With r2SCAN, we obtain for niobium oxyphosphate in No. 33 a calculated density of 3.33 g/cc, an energy above the convex hull of competing phases of -37 meV per atom and a cohesive energy (E_coh) of 6.12 eV per atom. Calculations on Fe₆AlTe₃ in No. 63 with r2SCAN yield an average volume per atom of 19.6 Å³ per atom.